Computed values

Formula	Symmetry	System	Method	Remark	Result	experimental value
(010)-oriented Cl4 Hg1 In2 Pb1 surface	C2/m, monoclinic	4.3-Å-thick slab	r2SCAN+SOC	doubtful: it includes the strain energy of another functional's geometry	γ_surf 0.1 J/m²	-
FeGa	R-3m	-	PBEsol	-	formation energy per atom -0.2 eV atom⁻¹	-
Mg4 Sb1 Sn1	P4/mmm, tetragonal	-	PET-OMat-S (machine-learned potential)	-	lowest optical-branch frequency at the BZ center (negative for an imaginary mode) 58.16 cm⁻¹	-
(11-20)-oriented F6 In1 Mn1 V1 surface	P312, trigonal	8.2-Å-thick slab	PBEsol	-	CBM depth below vacuum 4.3 eV	-
(0001)-oriented 1T-Li2NiO2 surface	-	4.9-Å-thick slab	PBEsol+U	-	IP 3.1 eV	-
Sr2NbN3	C2/c	-	PET-MAD-S 1.6 (machine-learned potential)	-	mean atomic volume 18 A^3/atom	-
β-PdCu	-	Ag on the Pd site (Ag_Pd), 1 in every 16 substituted	vdW-DF2	-	DOS near EF (about ±0.4 eV) 0.809 states/eV per atom	-
Cd2 Cu6 Mg2 Pd1 Pt1	R3m, rhombohedral	-	PBEsol	-	formation energy per atom -0.2 eV atom⁻¹	-
Ge1 O4 Zr1	I41/a, tetragonal	-	r²SCAN	-	lattice parameter a 4.878 angstrom; length of lattice vector c 10.59 angstrom	a = 4.87, c = 10.57 Å (scheelite type)
ScNi2	Fd-3m	Y substituting for Sc, 1 in 8	r²SCAN	-	lattice parameter a 6.890 angstrom; average of the 16 shortest interatomic distances from the doping site 2.927 angstrom; relative change in volume per atom 1.572 %	-
Ga2 In4 P3 Sb3	P1, triclinic	neutral In vacancy defect (Vac_In) (site 1 of 4), 36-atom host supercell, chemical potentials taken from the elemental phases	HSE06	doubtful: it includes the strain energy of another functional's geometry	formation energy E_f 2.9 eV	-
Hg2 Se1 Te4 Zn3	Cm, monoclinic	I on the Te site (I_Te) (site 3 of 4), 1 in every 12 substituted	PBEsol	-	substitution energy E_sub 0.6 eV	-